First-principles data

| Formula | Symmetry | Functional | Result |
|---|---|---|---|
| Nb2S2IBr | Imm2 | r2SCAN with spin–orbit coupling | SOC-induced valence-band spin splitting 0.00 meV; conduction-band spin splitting 10 meV; spin-splitting strength α in the conduction band 0.07 eV Å |
| RhLiRb2F6 | Fm-3m, #225 | r2SCAN with spin–orbit coupling | SOC-induced valence-band spin splitting 0.00 meV; k-linear spin-splitting coefficient of the valence band 0.00 eV Å; conduction-band spin splitting 0.00 meV; spin-splitting strength α in the conduction band 0.00 eV Å |
| C8H12ClCu | P-1, #2 | r2SCAN with spin–orbit coupling | SOC-induced valence-band spin splitting 0.00 meV; k-linear spin-splitting coefficient of the valence band 0.00 eV Å; conduction-band spin splitting 0.00 meV; spin-splitting strength α in the conduction band 0.00 eV Å |
| Pt4TiHf2Sb4 | I-42m, #121 | r2SCAN with spin–orbit coupling | SOC-induced valence-band spin splitting 0.00 meV; conduction-band spin splitting 0.00 meV; spin-splitting strength α in the conduction band 0.12 eV Å |
| YHBrCl | P-6m2 | r2SCAN with spin–orbit coupling | SOC-induced valence-band spin splitting 2 meV; conduction-band spin splitting 0.00 meV |
| InRbO | C2/m, #12 | r2SCAN with spin–orbit coupling | SOC-induced valence-band spin splitting 0.00 meV; k-linear spin-splitting coefficient of the valence band 0.00 eV Å; conduction-band spin splitting 0.00 meV; spin-splitting strength α in the conduction band 0.00 eV Å |
| Ti3O3N2 | Cm | r2SCAN with spin–orbit coupling | SOC-induced valence-band spin splitting 0.00 meV; conduction-band spin splitting 1 meV |
| HgP2 | P-3m1, #164 | r2SCAN with spin–orbit coupling | SOC-induced valence-band spin splitting 0.00 meV; k-linear spin-splitting coefficient of the valence band 0.00 eV Å; conduction-band spin splitting 0.00 meV; spin-splitting strength α in the conduction band 0.00 eV Å |